First-principles data

* MgCd<sub>2</sub>ZnO<sub>4</sub> [Imma, no. 74]: r2SCAN formation energy from the elements -1.70 eV/atom
* CaLaIr [P3m1, no. 156]: TPSS formation energy from the elements -0.31 eV/atom
* V3In [Pm-3n]: BEEF-vdW formation energy from the elements 0.19 eV/atom
* InGaNAs [P3m1, no. 156]: r2SCAN formation energy from the elements -0.11 eV/atom
* Ta<sub>2</sub>WVC<sub>4</sub> [Cmmm, no. 65]: MACE-MPA-0 (machine-learned potential) formation energy from the elements -0.39 eV/atom
* CsKMgSe<sub>2</sub> [I-4m2, no. 119]: HSE06 formation energy from the elements -1.06 eV/atom
* Sr<sub>2</sub>PdPtP<sub>2</sub> [Pc, no. 7]: SOGGA formation energy from the elements -1.02 eV/atom
* BeZn<sub>3</sub>Te<sub>4</sub> [P-4m2, no. 115]: MACE-MPA-0+D3(BJ) (machine-learned potential) formation energy from the elements -0.35 eV/atom
* Sr<sub>2</sub>CaZr<sub>3</sub>N<sub>6</sub> [C2/m, no. 12]: vdW-DF2 formation energy from the elements -1.55 eV/atom
* K2RbI3 [P-3m1]: vdW-DF formation energy from the elements -1.97 eV/atom
* Pb<sub>2</sub>Sb<sub>2</sub>O<sub>4</sub>BrCl [Amm2, no. 38]: PBEsol formation energy from the elements -1.32 eV/atom
* Li<sub>6</sub>AsP [P-6m2, no. 187]: PBEsol formation energy from the elements -0.71 eV/atom
* MgRuGa [Pmmm, no. 47]: LDA formation energy from the elements -0.21 eV/atom
* BeZn<sub>5</sub>Te<sub>6</sub> [P3m1, no. 156]: MACE-MPA-0 (machine-learned potential) formation energy from the elements -0.46 eV/atom
* Sr2RhGa [R3m]: PBEsol formation energy from the elements -0.46 eV/atom
* CsAsH2 [Cm]: r2SCAN formation energy from the elements -0.31 eV/atom
* Cd<sub>3</sub>Mn<sub>3</sub>S<sub>2</sub>Se<sub>4</sub> [P-3m1, no. 164]: HSE06 (remark: not the ground state) formation energy from the elements -0.82 eV/atom
* Sr2ZrTiO6 [C2/m]: SevenNet-l3i5 (machine-learned potential) formation energy from the elements -3.18 eV/atom
* ZnZrN<sub>2</sub> [I-42d, no. 122]: r2SCAN formation energy from the elements -1.03 eV/atom
* HfPd5 [Cmmm]: MACE-MPA-0 (machine-learned potential) formation energy from the elements -0.63 eV/atom
* HfCdGa2 [P4/mmm]: MS2 (remark: doubtful: it includes the strain energy of another functional's geometry) formation energy from the elements -0.34 eV/atom
* Ga<sub>3</sub>AlSb<sub>4</sub> [Pmm2, no. 25]: BEEF-vdW formation energy from the elements -0.16 eV/atom
* K2CrH5 [P4/mmm]: PBEsol (remark: not the ground state) formation energy from the elements -0.12 eV/atom
* OsCu<sub>5</sub> [Cmmm, no. 65]: HSE06 formation energy from the elements 0.34 eV/atom
* Hf<sub>3</sub>In<sub>2</sub>Al [P4/mmm, no. 123]: HSE06 formation energy from the elements -0.29 eV/atom
* Sn<sub>5</sub>PbAs<sub>6</sub> [Cm, no. 8]: r2SCAN+D3(BJ) formation energy from the elements -0.04 eV/atom
* BaPdGaSi<sub>2</sub> [I4mm, no. 107]: mBEEF formation energy from the elements -0.49 eV/atom
* BiAlO<sub>2</sub>S [P4mm, no. 99]: BLYP formation energy from the elements -1.75 eV/atom
* Ti<sub>2</sub>NbAu [P4/mmm, no. 123]: r2SCAN+SOC formation energy from the elements -0.31 eV/atom
* Sn<sub>2</sub>TaSe<sub>4</sub>Te<sub>2</sub> [P3m1, no. 156]: BEEF-vdW formation energy from the elements -0.30 eV/atom
* Sr3SnSe4 [Pm-3m]: PBEsol formation energy from the elements -1.65 eV/atom
* Mo<sub>2</sub>PtNi [I4/mmm, no. 139]: WC formation energy from the elements -0.15 eV/atom